{"compound": "amorphous Ga-Zn oxide (Ga:Zn = 2:1)", "system": "hydroxyl's O at interstitial H (charge -1; with two electrons trapped on metals)", "method": "LAK on r2SCAN geometries", "remark": "such values missed their lab check; a learned potential made the glass; some sites may ionize in a larger cell; some sites aren't minima in HSE06; most sites include a lasting rearrangement of the glass", "site-averaged magnitude of C_Q for ¹⁷O coordinated to 1 Ga and 2 Zn (10 sites) [MHz]": 5.38}
{"compound": "amorphous phase of In-Ga-Zn-O with 5:1:6 cation stoichiometry", "system": "O atom (of those within 4 Å) whose 1s level changes most at an O vacancy holding one H (charge +1)", "method": "DFT-r2SCAN", "remark": "such values missed their lab check; a learned potential made the glass; some sites include a lasting rearrangement of the glass", "average absolute ¹⁷O quadrupole coupling constant C_Q for 21 sites [MHz]": 3.35, "¹⁷O C_Q magnitude (min of 21 sites) [MHz]": 1.57, "¹⁷O NMR quadrupolar coupling magnitude abs(C_Q), highest of 21 sites [MHz]": 6.44, "1σ width of the distribution of oxygen-17 quadrupolar coupling (C_Q) magnitudes over 21 sites [MHz]": 1.35, "site-averaged magnitude of C_Q for ¹⁷O coordinated to 2 In and 1 Ga (3 sites) [MHz]": 4.47, "site-averaged magnitude of C_Q for ¹⁷O coordinated to 2 In and 1 Zn (3 sites) [MHz]": 4.98}